DFT results

| Crystal | Symmetry | Theory | Bulk modulus B [GPa] |
|---|---|---|---|
| SbNiO3 | R3 | MACE-MPA-0 (machine-learned potential) | 150 |